amorphous Al2O3 surface bearing 7.2 OH groups per nm², reaction C8H11O2Si* + H* → C6H6 + C2H6O2Si* at a full inhibitor layer of trimethoxy(phenyl)silane (bound by SiPh(OMe)3 + H* → SiC8H11O2* + CH4O; 1.8 per nm²), slab cell with a surface area of 1.11 nm²; rev-vdW-DF2//r2SCAN+rVV10 (remark: r2SCAN+rVV10 missed its lab check on layers' densities and losses; one patch of a glass that a learned potential made; the gaseous product is hardly bound there; the slab has a lower form); reaction energy (to the adsorbed products) 1.34 eV
amorphous Si3N4 with surface densities of 4.3 NH2 and 4.3 NH per nm², reaction N-H* + HfCp(NMe2)3 → N-Hf(C5H5)(NMe2)2* + HNMe2 (HfCp(NMe2)3 = (cyclopentadienyl)tris(dimethylamido)hafnium), in-plane cell area 1.16 nm², pressure of the gas 10 Pa; transition-state theory on rev-vdW-DF2//r2SCAN+rVV10 (remark: this method missed its lab check on sticking probabilities; a lower, reacted state exists; its edge-sharing tetrahedra may be unusually reactive; one patch of a glass that a learned potential made; the slab has a lower form); log10 of the net rate per site in s⁻¹, ignoring competing reactions (150 °C) -0.6; log10 of the net rate per site in s⁻¹, ignoring competing reactions (250 °C) -1.3; log10 of the net rate per site in s⁻¹, ignoring competing reactions (350 °C) -1.8; log10 of the net rate per site in s⁻¹, ignoring competing reactions (450 °C) -2.1
clean (0001) facet of Ru, reaction Ru(tmm)(CO)3 → Ru(tmm)(CO)2* + CO* (Ru(tmm)(CO)3 = tricarbonyl(trimethylenemethane)ruthenium) at a full inhibitor layer of butyltrihydroxysilane (bound by Si(nBu)(OH)3 → SiC4H11O3* + ½ H2; 5.1 per nm²), in-plane cell area 1.57 nm², pressure of the gas 10 Pa; transition-state theory on r2SCAN+rVV10 (remark: not checked against measurements; a structure isn't fully relaxed; from a constrained structure, not a true saddle; the final products' energy is unknown; the inhibitors move aside, over an unknown barrier; with estimated vibrations); log10 of the net rate per site in s⁻¹, ignoring competing reactions (150 °C) -63.5; log10 of the net rate per site in s⁻¹, ignoring competing reactions (250 °C) -51.6; log10 of the net rate per site in s⁻¹, ignoring competing reactions (350 °C) -43.5
(2×1)-O/Mo(110) with 1/2 ML of O at 3-fold sites, MoO2Cl2 adsorbed on a full inhibitor layer of (dimethylamino)trimethylsilane (bound by SiMe3(NMe2) → SiC3H9* + C2H6N*; 1.1 per nm²), slab cell with a surface area of 1.82 nm²; transition-state theory on optB88-vdW//r2SCAN+rVV10 (remark: not checked against measurements; the inhibitors move aside, over an unknown barrier; with estimated vibrations); Arrhenius activation energy of molecular desorption (400 °C) 2.10 eV; log10 of the rate constant of molecular desorption in s⁻¹ (250 °C) -2.4; log10 of the rate constant of molecular desorption in s⁻¹ (400 °C) 2.1; log10 of the rate constant of molecular desorption in s⁻¹ (550 °C) 5.0